Calculated properties

formula & space group & system & functional & surface energy σ [J/m²] \\
\hline
In2AlAs3 & Cc & (010) surface, 12.8 Å film & GGA-PBE & 0.56 \\